Computed values

At the DFT (PBEsol) level, BaSrYTaO6 (I-4, tetragonal) shows an energy of formation of -3.29 eV/atom. At the HSE06 hybrid DFT level, Sc2HfPd3Ge3 (Amm2) (remark: doubtful: it includes the strain energy of another functional's geometry) shows an energy of formation of -1.04 eV/atom.